Calculated properties

Mg2Zn3Se2O3 [P1, #1], on the lattice of Mg2Zn3S2O3; GGA-PBEsol; mean electron effective mass: 0.17 m_e
zinc-blende CdS [F-43m, #216], +2% uniaxial strain along [110]; GGA-PBEsol; mean electron effective mass: 0.11 m_e; vs experiment: unstrained CdS (phase not stated): electron mass 0.21 m_e (weighted average over directions)
Zr2SnSiO8 [Imm2, #44]; r²SCAN; mean electron effective mass: 0.57 m_e
SrBiO3 [P21/c, #14], +3% biaxial strain in the (010) plane; r²SCAN; mean electron effective mass: 0.37 m_e
PbSnZnSe3 [P3m1, #156]; GGA-PBEsol (remark: doubtful: the gap is so narrow that the bands may be inverted); mean electron effective mass: 0.43 m_e
CdSiP2 chalcopyrite, -1.5% biaxial strain in the (001) plane; TASK; mean electron effective mass: 0.34 m_e
C9H10As2 [P21]; LDA (remark: doubtful); mean electron effective mass: 4.90 m_e
InCuGeS3 [Ama2, #40]; GGA-PBEsol; mean electron effective mass: 0.76 m_e
C8H8Br4 [P21/c, #14]; rVV10 (remark: doubtful); mean electron effective mass: 2.24 m_e
RbTiPO5 [Pna21]; LDA+U (remark: doubtful); mean electron effective mass: 2.22 m_e
RbAgC2 [P42/mmc, #131]; r²SCAN; mean electron effective mass: 0.41 m_e
AsSeI [C2/m]; rVV10; mean electron effective mass: 0.24 m_e
WTe2 [P-6m2, #187], -0.5% biaxial strain in the (0001) plane; r²SCAN (remark: doubtful); mean electron effective mass: 0.47 m_e
Zn3V2O8 [C2/m, #12]; GGA-PBEsol; mean electron effective mass: 2.42 m_e
Sc2GaF9 [P-3m1, #164], -3.6% uniaxial strain along [0001]; GGA-PBEsol (remark: doubtful); mean electron effective mass: 3.92 m_e
NaCaLuH6 [P-6], +0.8% biaxial strain in the (11-20) plane; r²SCAN; mean electron effective mass: 1.04 m_e